Calculated properties

[DFT (r2SCAN)] ordered CdS0.5Te0.5(100) surface (Pmn21, #31), 8.7 Å thick: VBM depth below vacuum = 5.88 eV
[MACE-MPA-0 (machine-learned potential)] Pt4CaGe2(001) surface (P42/mnm, #136), 5.9 Å thick: surface energy γ = 1.32 J m⁻²
[DFT (LDA)] CaScCu2Ga2 (P-3m1), neutral Cu vacancy, 36-atom cell: average DOS within approximately ±0.4 eV of the Fermi level = 0.550 states/eV per atom
[hybrid DFT (HSE06)] barium calcium tungstate (Ba2CaWO6) (C2/m, #12), (010) slab, 8.8 Å thick: conduction band minimum below the vacuum level = 2.51 eV
[hybrid DFT (HSE06)] Tl3RbI4 (Cmmm, #65), neutral I vacancy defect (next to 1 Rb and 5 Tl), 32-atom simulation cell, with respect to the elemental phases (remark: doubtful: it includes the strain energy of another functional's geometry): formation enthalpy = 3.09 eV
[HISS] NbTi4CN4(110) surface (I4/mmm, #139), 8.5 Å thick: calculated Eg = 0.00 eV
[DFT (PBEsol)] Mg2NbRh4In (P4/mmm): average DOS within approximately ±0.4 eV of the Fermi level = 0.331 states/eV per atom
[SevenNet-l3i5 (machine-learned potential)] PtPdCaGe2 (I-4m2, #119), neutral Ge vacancy defect, 25-atom simulation cell, with respect to the elemental phases: formation enthalpy = 0.99 eV
[DFT (r2SCAN)] HfTi3Cr3N7 (I4mm), O substituting for N (site 6 of 7), 7.14% O (remark: not the ground state): average DOS within approximately ±0.4 eV of the Fermi level = 0.358 states/eV per atom, DOS spin polarization near EF = 11.78 %, net spin magnetic moment per cell = 16.92 Bohr magnetons, max. atomic spin moment ms = 2.749 Bohr magnetons
[DFT (r2SCAN)] AgRuO4 (C2/c, #15), Mn on the Ru site, 1 out of 4: average DOS within approximately ±0.4 eV of the Fermi level = 0.420 states/eV per atom
[WC] L21 InAu2Dy: average DOS within approximately ±0.2 eV of the Fermi level = 4.426 states/eV per atom, average vF = 0.922 10⁵ m/s, DOS spin polarization near EF = -90.09 %, max. atomic spin moment ms = 4.736 Bohr magnetons
[DFT (PBEsol)] YHfCo4 (F-43m), Lu substituting for Y, 1 in 4: substitution energy = -0.40 eV